PBE+D3(BJ) gives Bi2Sb2Se3TeS2 (Cm) (remark: doubtful: the gap is so narrow that the bands may be inverted) a hole effective mass (harmonic mean over directions) of 0.312 mₑ. GGA-PBE gives ScAlO3 (R3c) a hole effective mass (harmonic mean over directions) of 1.108 mₑ. rev-vdW-DF2 gives ordered GeS0.5Se0.5 (P2_1/m) a hole effective mass (harmonic mean over directions) of 0.473 mₑ. r²SCAN predicts that Li4TaBiV2O12 (R3) has a hole effective mass (harmonic mean over directions) of 1.757 mₑ. GGA-PBEsol gives Ga3AlN2P2 (Cm) (remark: doubtful: the gap is so narrow that the bands may be inverted) a hole effective mass (harmonic mean over directions) of 0.452 mₑ. PBE+D3(BJ) gives Te2S (C2) a hole effective mass (harmonic mean over directions) of 0.176 mₑ, a GH of 20.72 GPa, a modulus of elasticity (Hill average) of 51.32 GPa, a maximum phonon frequency at Γ (simulation cell) of 211.2 1/cm and a Hill-averaged Poisson ratio of 0.239. r²SCAN gives GeCrTe3 (R-3) (remark: doubtful: the gap is so narrow that the bands may be inverted) a hole effective mass (harmonic mean over directions) of 0.430 mₑ. SCAN gives CsRbCaZnBr6 (F-43m) (remark: doubtful) a hole effective mass (harmonic mean over directions) of 1.194 mₑ. GGA-PBE gives ordered Si1.5Ge0.5C (C222_1) a hole effective mass (harmonic mean over directions) of 0.370 mₑ. GLLB-SC predicts that a 2D slab of ordered MoS1.5Te0.5 (Cm) (1-layer slab) has a hole effective mass (harmonic mean over directions) of 2.023 mₑ. GGA-PBE gives InAl4GaN6 (Pm) (remark: doubtful) a hole effective mass (harmonic mean over directions) of 0.718 mₑ. LDA predicts that a 2D slab of ordered SnSe1.25S0.75 (Cm) (3L) (remark: doubtful) has a hole effective mass (harmonic mean over directions) of 0.406 mₑ. GGA-PBEsol predicts that Zn4HfZr3O12 (R3) has a hole effective mass (harmonic mean over directions) of 2.815 mₑ and a ZnZrO3–ZnHfO3 mixing energy (R3c endmembers as reference) of 0.362 meV per atom. GGA-PBEsol predicts that KRb3F2Cl2 (Pm) (remark: doubtful) has a hole effective mass (harmonic mean over directions) of 6.438 mₑ. LDA predicts that ordered W0.5Mo0.5O3 (Pm) (remark: doubtful) has a hole effective mass (harmonic mean over directions) of 1.730 mₑ. r²SCAN predicts that ordered Si0.25Ge0.75O2 (C2) has a hole effective mass (harmonic mean over directions) of 2.711 mₑ and a SiO2–GeO2 mixing energy (P41212 endmembers as reference) of 6.107 meV per atom. GLLB-SC gives SbAsS3 (Pmn21) a hole effective mass (harmonic mean over directions) of 0.744 mₑ. GGA-PBE predicts that MgCdZn2O4 (Cm) has a hole effective mass (harmonic mean over directions) of 0.587 mₑ, a GH of 32.94 GPa and a modulus of elasticity (Hill average) of 90.06 GPa. PBE+D3(BJ) gives a 2D slab of SnPtS2Se2 (Pm) (1-layer slab) a hole effective mass (harmonic mean over directions) of 0.401 mₑ. GGA-PBEsol gives PbCdHgSeTe2 (Cm) a hole effective mass (harmonic mean over directions) of 0.581 mₑ. vdW-DF2 predicts that In2HfSiO7 (Cm) (remark: doubtful) has a hole effective mass (harmonic mean over directions) of 2.857 mₑ. GGA-PBE predicts that Ti2N2S (Cmc2_1) (remark: doubtful) has a hole effective mass (harmonic mean over directions) of 1.430 mₑ. GGA-PBEsol gives YInSi2O7 (C2) (remark: doubtful) a hole effective mass (harmonic mean over directions) of 2.360 mₑ. LDA gives Cd2Zn2TeSe3 (R3m) a hole effective mass (harmonic mean over directions) of 0.177 mₑ.